Calculated properties

compound  symmetry  system  functional  result
AgCu2Cl3  I-4m2  (100) surface, 5.7 Å film  GGA-PBEsol  nearest-neighbor distance averaged over all atoms 2.290 Å; film thickness measured between the outermost atomic centers 4.506 Å; shortest interatomic distance d_min 2.167 Å
Ti4CN3  C2/m  (010) surface, 6.0 Å film  GGA-PBEsol  nearest-neighbor distance averaged over all atoms 1.998 Å; film thickness measured between the outermost atomic centers 4.615 Å; shortest interatomic distance d_min 1.945 Å
CoNiGeSi  Pmn21  (010) surface, 10.5 Å film  GGA-PBEsol  nearest-neighbor distance averaged over all atoms 2.290 Å; film thickness measured between the outermost atomic centers 9.807 Å; shortest interatomic distance d_min 2.232 Å
(0001) NaBi3 surface  P6_3/mmc  8.4 Å thick film  GGA-PBEsol  nearest-neighbor distance averaged over all atoms 3.369 Å; film thickness measured between the outermost atomic centers 6.228 Å; shortest interatomic distance d_min 3.297 Å
(11-20) Ca2SeTe surface  R-3m  6.5 Å thick film  GGA-PBE  nearest-neighbor distance averaged over all atoms 2.999 Å; film thickness measured between the outermost atomic centers 4.734 Å; shortest interatomic distance d_min 2.924 Å
WSeTe  P-3m1  nanosheet, number of layers: 2  r2SCAN+D3(BJ)  nearest-neighbor distance averaged over all atoms 2.602 Å; vertical distance between the top and bottom atoms 10.29 Å; mean interlayer d-spacing 6.819 Å
(100) TiAl3-type NbGa3 surface  -  3.8 Å thick film  GGA-PBE  nearest-neighbor distance averaged over all atoms 2.596 Å; film thickness measured between the outermost atomic centers 2.758 Å; shortest interatomic distance d_min 2.578 Å
(001) YSc2N3 surface  Immm  19.5 Å thick film  GGA-PBEsol  nearest-neighbor distance averaged over all atoms 2.206 Å; film thickness measured between the outermost atomic centers 17.83 Å; shortest interatomic distance d_min 2.122 Å
(100) SrNi2As2 surface  I4/mmm  4.2 Å thick film  GGA-PBE  nearest-neighbor distance averaged over all atoms 2.433 Å; film thickness measured between the outermost atomic centers 3.166 Å; shortest interatomic distance d_min 2.301 Å
(100) SnGeO4 surface  P-42_1m  6.9 Å thick film  GGA-PBEsol  nearest-neighbor distance averaged over all atoms 1.897 Å; film thickness measured between the outermost atomic centers 6.706 Å; shortest interatomic distance d_min 1.822 Å
(001) ZrGe2 surface  Cmcm  9.4 Å thick film  GGA-PBEsol  nearest-neighbor distance averaged over all atoms 2.631 Å; film thickness measured between the outermost atomic centers 7.763 Å; shortest interatomic distance d_min 2.506 Å
AgIn  P3m1  (11-20) surface, 9.8 Å film  GGA-PBE  nearest-neighbor distance averaged over all atoms 2.874 Å; film thickness measured between the outermost atomic centers 8.262 Å; shortest interatomic distance d_min 2.802 Å